Calculated properties

formula	system	theory	remark	result
the gas-phase dissociation LaH2(OH)⁺ (rearranged) → LaH(OH) + H⁺	-	ωB97M-V//ωB97X-D3(BJ)	not checked against measurements	reaction energy for dissociation at 0 K 10.17 eV
amorphous oxide with a metal composition of In:Ga:Zn = 5:1:6	In atom (bonded to 5 O; 3.91 Å from the defect) at an O vacancy holding one H (charge +1; as H on metal; the missing O was bonded to 2 In and 2 Zn; nearest metals Zn at 2.2 Å, In at 2.2 Å, Zn at 2.6 Å, Zn at 2.6 Å and In at 2.7 Å)	r2SCAN meta-GGA	such values missed their lab check, which had only other elements; a learned potential made the glass	quadrupole coupling constant C_Q of ¹¹⁵In 196 MHz; quadrupole asymmetry parameter η 0.84
HF adsorbed on bare CoSi2(111), ending in a Si-Co-Si trilayer	coverage 0.91 per nm², intact	rev-vdW-DF2	not checked against measurements	E<sub>slab</sub>+ads − E<sub>slab</sub> − E<sub>ads</sub>,free -0.21 eV
one Nb atom on a free-standing trigonal-prismatic (1H) NbS<sub>2</sub> monolayer lacking one S atom in the upper face and the S atom directly beneath it	-	r2SCAN+rVV10 on rev-vdW-DF2 geometries	not checked against measurements; a trap on the path costs more to leave; noisy, as this method makes the sheet falsely magnetic	energy barrier for passing through the monolayer from the landing site 1.68 eV